With DFT (r2SCAN), we obtain for monoclinic NdPO4 a static dielectric constant of 10.8. Experiment gives it a static permittivity of 10.3 (ceramic, microwave frequency). With r²SCAN + SOC, we obtain for free carriers (electrons) in triclinic GaInZnSe3S [#1] a Seebeck coefficient at 600 K (doping 1e+18 per cm³) of -371 μV/K, a Seebeck coefficient at 600 K (doping 1e+19 per cm³) of -186 μV/K and a Seebeck coefficient at 600 K (doping 1e+20 per cm³) of -62 μV/K. With DFT (r2SCAN), we obtain for SrGeOS [Pbcm] (at 600 K) a frequency below which heat is carried (50%) of 49 cm-1 and a frequency below which heat is carried (90%) of 135 cm-1. Calculations on Be2SnGeP4 [I-4] (at 600 K) with DFT (r2SCAN) yield a frequency below which heat is carried in 100 nm grains (50%) of 84 cm-1 and a frequency below which heat is carried in 100 nm grains (90%) of 229 cm-1. Calculations on orthorhombic TiCa2O4 [#70] (at 600 kelvin) with DFT (r2SCAN) yield a frequency below which heat is carried in 100 nm grains (50%) of 91 cm-1 and a frequency below which heat is carried in 100 nm grains (90%) of 292 cm-1. Calculations on K2Cd2O3 [P21/c] with r²SCAN + SOC (remark: The undoped crystal's own electrons and holes change the coefficient by 10 μV/K or more up to 10¹⁸ per cm³ at 900 K, and the second set's often at heavier doping and lower temperature too. Those values hang on the gap, and on giving electrons and holes the same relaxation time. r2SCAN usually makes a gap too narrow. HSE06 gives these bands a gap of 1.93 eV) yield a undoped conductivity over relaxation time (600 K) of 0.00020 ×10¹⁸ per Ω m s and a undoped conductivity over relaxation time (900 K) of 0.014 ×10¹⁸ per Ω m s. With DFT (r2SCAN), we obtain for orthorhombic NbO5P [#33] a strongest Raman line of 1026 cm-1, a strongest Raman line percent of area of 13, a strongest Raman line efficiency of 180 ×10⁻⁹ per cm per sr, a total Raman efficiency of 1400 ×10⁻⁹ per cm per sr and a mean electronic permittivity of 3.85. Calculations on triclinic AuAs2F12 [#2] with r²SCAN+rVV10 (remark: without LO-TO splitting) yield a highest zone-center phonon frequency of 763 cm-1.